DFT results

formula & symmetry & functional & result \\
\hline
MnRh4In3 & P4/mmm & r2SCAN & magnetic moment at the Mn site 4.12 μB; magnetic moment at the Rh site 0.17 μB \\
Ni$_8$PtB$_2$ & C2/m, no. 12 & r2SCAN & magnetic moment at the Pt site 0.08 μB \\
Hf$_3$NbV$_8$ & R3m, no. 160 & r2SCAN & magnetic moment at the Nb site -0.18 μB \\
ScTi2V & P4/mmm & r2SCAN & magnetic moment at the Sc site 0.50 μB; magnetic moment at the Ti site 0.48 μB; magnetic moment at the V site -1.73 μB \\